Calculated properties

| Formula | Symmetry | Theory | Elastic constant C44 [GPa] | Poisson's ratio (Hill) | Isotropic aggregate V_P [km/s] | Speed of sound (shear waves, polycrystal) [km/s] | Debye temperature from elastic constants [K] |
|---|---|---|---|---|---|---|---|
| ScPt2Al3 | P6/mmm | PET-OMAD-S (machine-learned potential) | 68.42 | 0.283 | 5.068 | 2.789 | 364.4 |